DFT results

1. Si(100)-2×1:H, with a single H on every dimer atom, reaction Si-H* + Ru(chd)(CO)3 → Si-Ru(CO)3(chd·H)* (Ru(chd)(CO)3 = tricarbonyl(1,3-cyclohexadiene)ruthenium), 1.18 nm² supercell: ωB97M-V//r2SCAN+rVV10 (remark: r2SCAN+rVV10 missed its lab check on barriers; the saddle may be that of another motion) activation barrier relative to the adsorbed state 1.47 eV, transition-state energy relative to the separated reactants 0.89 eV
2. Si₀.₅Ge₀.₅ (001) 2x1, clean, fully strained to Si, in-plane strain −2.0%, reaction Al (adatom) + Si (top layer) → Al (top layer) + Si (adatom) (an adatom's exchange into the top layer), 2.36 nm² surface cell: HSE06-D3(BJ)//r2SCAN+rVV10 (remark: not checked against measurements; one random arrangement of the alloy) activation barrier 1.30 eV, barrier for the back reaction out of an intermediate 0.77 eV
3. α-quartz SiO2(10-10) with 7.6 vicinal silanols per nm², reaction O-H* + HfCl4 → O-HfCl3* + HCl (first ligand exchange), 1.31 nm² surface cell: rev-vdW-DF2//r2SCAN+rVV10 (remark: r2SCAN+rVV10 missed its lab check on barriers; a lower path may exist) Ea from the adsorbed state 0.71 eV, transition-state energy relative to the separated reactants -0.07 eV, reverse activation energy from the adsorbed products 0.11 eV, overall kinetic barrier for reaction and desorption (largest cumulative climb between any state and a later one) 0.71 eV
4. Ge-terminated Si(001)-(2×1), clean apart from the reaction site, with Ge as the top atomic layer, reaction SiHCl* → Si* + HCl(g) (elimination from an adsorbed fragment; the group's Cl leaves with one of its own H atoms) bridging the two atoms of one dimer (Ge and Ge), 2.36 nm² surface cell: RPBE//r2SCAN+rVV10 (remark: not checked against measurements) activation barrier 2.10 eV, barrier for the back reaction out of an intermediate 0.60 eV, overall kinetic barrier for reaction and desorption (largest cumulative climb between any state and a later one) 2.10 eV
5. clean (100) surface of TiN, reaction EtOH → C2H5O* + H* (by C-H scission, on the surface's metal atoms; EtOH = ethanol), 1.16 nm² supercell: rev-vdW-DF2//r2SCAN+rVV10 (remark: r2SCAN+rVV10 missed its lab check on barriers) activation barrier relative to the adsorbed state 1.79 eV, transition-state energy relative to the separated reactants 1.01 eV
6. fluorine-terminated m-HfO₂(-111) with a F surface density of 18.3 nm⁻², ligand transfer F* + HCOOH → HCOO* + HF, which hands HCOO to a top Hf atom (originally bonded to 5 F and 3 O), 1.31 nm² surface cell: rev-vdW-DF2//r2SCAN+rVV10 (remark: r2SCAN+rVV10 missed its lab check on barriers; the saddle may be that of another motion; the starting site has a lower form; the surface is metastable, as it has a lower form) Ea from the adsorbed state 1.38 eV, transition-state energy relative to the separated reactants 0.34 eV, reverse activation energy from the adsorbed products 0.09 eV
7. NH₂/NH-terminated amorphous Si₃N₄ (4.3 NH₂/nm², 4.3 NH/nm²), reaction C6H5S* + H2O → PhSH + OH* at a full inhibitor layer of benzenethiol (bound by PhSH + NH2* → C6H5S* + NH3; 3.4 per nm²), 1.16 nm² supercell: ωB97M-V//r2SCAN+rVV10 (remark: r2SCAN+rVV10 missed its lab check on layers' densities and losses; its edge-sharing tetrahedra may be unusually reactive; one patch of a glass that a learned potential made; the slab has a lower form) activation barrier relative to the adsorbed state 1.25 eV, transition-state energy relative to the separated reactants 1.00 eV, adsorbed-product state energy with respect to the isolated reactants -0.64 eV, energy of the separated products relative to the separated reactants 0.05 eV, byproduct desorption energy, E_des 0.70 eV
8. W (110), bare, reaction CF3COOH → C2OF3* + O* + H* (in which further bonds part too), 1.13 nm² supercell: RPBE//r2SCAN+rVV10 (remark: r2SCAN+rVV10 missed its lab check on barriers) activation barrier relative to the adsorbed state 0.62 eV, transition-state energy relative to the separated reactants -0.25 eV
9. hydroxylated m-ZrO₂(-111), bridging OH coverage 4.5 nm⁻², reaction O-H* + HfCp2Me2 → O-Hf(C5H5)2Me* + CH4 (HfCp2Me2 = bis(cyclopentadienyl)dimethylhafnium), 1.33 nm² supercell: rev-vdW-DF2//r2SCAN+rVV10 (remark: r2SCAN+rVV10 missed its lab check on barriers; includes a rearrangement of the surface) activation barrier relative to the adsorbed state 0.45 eV
10. a-Al₂O₃ slab with 7.2 surface OH per nm², reaction benzotriazole → C6H4N3* + H* (by N-H scission), 1.11 nm² supercell: ωB97M-V//r2SCAN+rVV10 (remark: r2SCAN+rVV10 missed its lab check on barriers; a higher saddle may lie on the way; includes a surface proton's move; one patch of a glass that a learned potential made; other bonds change too; the slab has a lower form) activation barrier relative to the adsorbed state 0.57 eV